{"compound": "La2Ni15Cu2 intermetallic", "space_group": "R-3m", "method": "DFT (r2SCAN)", "5d orbital population per La atom (occupied states)": 2.5, "La 5d-band center vs. E_F (occupied states) [eV]": -2.92, "4f orbital population per La atom (occupied states)": 0.2, "La 4f-band center vs. E_F (occupied states) [eV]": -1.89, "3d orbital population per Ni atom (occupied states)": 8.8, "Ni 3d-band center vs. E_F (occupied states) [eV]": -2.00}
{"compound": "Ca2RhPtP2", "space_group": "Pmc21", "method": "DFT (r2SCAN)", "CIELAB lightness": 73, "CIELAB red-green coordinate a*": -2, "CIELAB b*": 2, "chroma in the CIE L*a*b* colour space": 3}
{"compound": "RbMnPaN3", "space_group": "P21/m", "method": "hybrid DFT (HSE06)", "computed minimum direct energy gap [eV]": 2.49, "computed E_gap with SO coupling [eV]": 2.49}
{"compound": "SrIn intermetallic", "space_group": "Fdd2", "method": "DFT (r2SCAN)", "mean Bader charge on strontium atoms [e]": 1.28, "mean Bader charge on indium atoms [e]": -1.28}